[DFT (LDA)] TiTeSe₂S₂ (P1̄): volume per atom = 22 Å^3/atom
[GW (G0W0 from HSE06)] BaBO₃ (P1), at 1.5 GPa: computed VBM–CBM gap = 6.1 eV